Compound	Symmetry	Case	Functional	Remark	Specific surface energy [J/m2]
Li-Sc-Sn compound LiScSn	F-43m	(111)-oriented surface	DFT (r2SCAN)	perhaps lowered by a distortion	0.68